Calculated properties

MnPtCu2 (space group I4/mmm), +4.5% uniaxial strain along [110], other dimensions held by PBEsol -> density of states within about 0.2 eV of the Fermi level 0.414 states/eV per atom, mean Fermi velocity 5.839 10⁵ m/s, spin polarisation near the Fermi level -13.85 %, largest spin moment on one atom 3.745 μB, energy relative to the unstrained cell 20.57 meV/atom, uniaxial stress, positive in tension 10.60 GPa
rhombohedral NbZrCN (space group R3m), keeping the VZrCN lattice by rVV10 -> density of states within about 0.2 eV of the Fermi level 0.317 states/eV per atom, mean Fermi velocity 7.033 10⁵ m/s